DFT results

r²SCAN predicts that a (100)-oriented ZrPd2Zn2 surface in No. 127 (11.0 Å film) has a mean distance to the nearest neighbour of 2.619 Å, a distance between the film's outermost nuclei of 9.626 Å and a shortest distance between two atoms of 2.524 Å.

PBEsol predicts that a (100)-cut slab of EuZnSbF (about 8 Å thick, with Bi for the outermost Sb) has a mean distance to the nearest neighbour of 2.528 Å, a height between the outermost atoms of 7.325 Å and a distance from a replaced site to the nearest atom of the rest of the film of 2.652 Å.

PBEsol gives a (010)-oriented HgSnS surface in No. 11 (11.9 Å film) a mean distance to the nearest neighbour of 2.672 Å, a distance between the film's outermost nuclei of 10.02 Å and a shortest distance between two atoms of 2.503 Å.

HSE06 predicts that a (110)-oriented MgMnBi2S4Br2 surface in No. 12 (11.1 Å film) (remark: not the ground state) has a mean distance to the nearest neighbour of 2.540 Å, a distance between the film's outermost nuclei of 10.22 Å and a shortest distance between two atoms of 2.475 Å.

r²SCAN predicts that a (11-20)-oriented LaZnAsN surface in No. 186 (8.0 Å film) has a mean distance to the nearest neighbour of 2.116 Å, a distance between the film's outermost nuclei of 6.139 Å and a shortest distance between two atoms of 1.872 Å.

r²SCAN gives a (100)-oriented TiMo8 surface in No. 12 (12.0 Å film) a mean distance to the nearest neighbour of 2.607 Å, a distance between the film's outermost nuclei of 10.97 Å and a shortest distance between two atoms of 2.490 Å.

HSE06 gives the (110) surface of ZrMoO4 in I41/amd (5.3 Å film) a mean distance to the nearest neighbour of 2.070 Å, a distance between the film's outermost nuclei of 3.512 Å and a shortest distance between two atoms of 2.016 Å.

r²SCAN predicts that a (100)-oriented dinickel silicide surface in No. 129 (5.1 Å film) has a mean distance to the nearest neighbour of 2.229 Å, a distance between the film's outermost nuclei of 3.475 Å and a shortest distance between two atoms of 2.198 Å.

r²SCAN gives a (0001)-oriented V3C2 surface in No. 167 (6.8 Å film) a mean distance to the nearest neighbour of 1.954 Å, a distance between the film's outermost nuclei of 6.324 Å and a shortest distance between two atoms of 1.899 Å.

r²SCAN gives the (101) surface of Hf3RuCu2 in P4/mmm (9.1 Å film) a mean distance to the nearest neighbour of 2.683 Å, a distance between the film's outermost nuclei of 8.001 Å and a shortest distance between two atoms of 2.568 Å.

r²SCAN predicts that a (110)-oriented Y2ScZn surface in No. 99 (9.7 Å film) has a mean distance to the nearest neighbour of 2.995 Å, a distance between the film's outermost nuclei of 7.490 Å and a shortest distance between two atoms of 2.750 Å.

rev-vdW-DF2 predicts that a two-dimensional crystal of SnZnSSe in No. 160 (2 layers) has a mean distance to the nearest neighbour of 2.502 Å, a height between the outermost atoms of 12.87 Å and a mean spacing of the layers of 7.979 Å.

r²SCAN gives a (100)-oriented VGa3 surface in No. 139 (5.5 Å film) (remark: doubtful: the cell may not be fully relaxed) a mean distance to the nearest neighbour of 2.663 Å, a distance between the film's outermost nuclei of 3.955 Å and a shortest distance between two atoms of 2.555 Å.

r²SCAN predicts that a (110)-oriented Zn3Al surface in No. 123 (5.9 Å film) has a mean distance to the nearest neighbour of 2.706 Å, a distance between the film's outermost nuclei of 4.175 Å and a shortest distance between two atoms of 2.659 Å.

r²SCAN gives a (010)-oriented UCuO4 surface in No. 14 (9.9 Å film) a mean distance to the nearest neighbour of 1.885 Å, a distance between the film's outermost nuclei of 9.600 Å and a shortest distance between two atoms of 1.839 Å.

HSE06 gives a (010)-oriented Li3Tl2Br5 surface in No. 12 (8.3 Å film) a mean distance to the nearest neighbour of 2.620 Å, a distance between the film's outermost nuclei of 7.234 Å and a shortest distance between two atoms of 2.410 Å.

r²SCAN predicts that a (010)-oriented Ti2Ta4Nb surface in No. 2 (6.1 Å film) has a mean distance to the nearest neighbour of 2.680 Å, a distance between the film's outermost nuclei of 4.881 Å and a shortest distance between two atoms of 2.638 Å.

r²SCAN gives a (101)-oriented CsRh2As2 surface in No. 139 (3.8 Å film) a mean distance to the nearest neighbour of 2.652 Å, a distance between the film's outermost nuclei of 2.865 Å and a shortest distance between two atoms of 2.326 Å.

r²SCAN predicts that a (100)-oriented BaNiGa3 surface in No. 107 (6.6 Å film) has a mean distance to the nearest neighbour of 2.617 Å, a distance between the film's outermost nuclei of 4.912 Å and a shortest distance between two atoms of 2.376 Å.

PBEsol predicts that a (110)-oriented FeCo2Ni surface in No. 99 (5.2 Å film) has a mean distance to the nearest neighbour of 2.412 Å, a distance between the film's outermost nuclei of 3.481 Å and a shortest distance between two atoms of 2.385 Å.

PBEsol gives the (010) surface of Si2CGe in C2/m (7.0 Å film) a mean distance to the nearest neighbour of 1.928 Å, a distance between the film's outermost nuclei of 6.279 Å and a shortest distance between two atoms of 1.249 Å.

r²SCAN predicts that a (100)-oriented Mg3Hf2TaN6 surface in No. 12 (6.6 Å film) has a mean distance to the nearest neighbour of 2.130 Å, a distance between the film's outermost nuclei of 4.499 Å and a shortest distance between two atoms of 2.082 Å.

r²SCAN+D3(BJ) predicts that a two-dimensional crystal of SnGeBi4Se8 in No. 8 (2 layers) has a mean distance to the nearest neighbour of 2.817 Å, a height between the outermost atoms of 24.32 Å and a mean spacing of the layers of 13.55 Å.

r²SCAN gives a (11-20)-oriented InAsF6 surface in No. 148 (3.8 Å film) a mean distance to the nearest neighbour of 1.868 Å, a distance between the film's outermost nuclei of 2.443 Å and a shortest distance between two atoms of 1.737 Å.

r²SCAN gives a (110)-oriented SrCd2 surface in No. 74 (8.5 Å film) a mean distance to the nearest neighbour of 3.060 Å, a distance between the film's outermost nuclei of 7.565 Å and a shortest distance between two atoms of 2.893 Å.

r²SCAN gives a (001)-oriented V4Pd5 surface in No. 139 (7.4 Å film) a mean distance to the nearest neighbour of 2.503 Å, a distance between the film's outermost nuclei of 5.665 Å and a shortest distance between two atoms of 2.348 Å.

r²SCAN predicts that a (11-20)-oriented Ru2Ni3Cu2 surface in No. 166 (6.5 Å film) has a mean distance to the nearest neighbour of 2.410 Å, a distance between the film's outermost nuclei of 5.103 Å and a shortest distance between two atoms of 2.325 Å.

r²SCAN predicts that the (110) surface of RhCu8 in I4/mmm (5.4 Å film) has a mean distance to the nearest neighbour of 2.495 Å, a distance between the film's outermost nuclei of 3.537 Å and a shortest distance between two atoms of 2.475 Å.

r²SCAN predicts that a (001)-oriented Au3Ga2Al surface in No. 59 (5.2 Å film) has a mean distance to the nearest neighbour of 2.570 Å, a distance between the film's outermost nuclei of 3.205 Å and a shortest distance between two atoms of 2.554 Å.

r²SCAN predicts that a (100)-oriented BiAlO3 surface in No. 62 (10.8 Å film) has a mean distance to the nearest neighbour of 1.955 Å, a distance between the film's outermost nuclei of 10.18 Å and a shortest distance between two atoms of 1.801 Å.

r²SCAN predicts that the (10-10) surface of La2PdAl6 in P-3m1 (5.2 Å film) has a mean distance to the nearest neighbour of 2.696 Å, a distance between the film's outermost nuclei of 3.666 Å and a shortest distance between two atoms of 2.461 Å.

r²SCAN gives a (101)-oriented TaPd5Al4 surface in No. 123 (8.7 Å film) a mean distance to the nearest neighbour of 2.566 Å, a distance between the film's outermost nuclei of 8.433 Å and a shortest distance between two atoms of 2.520 Å.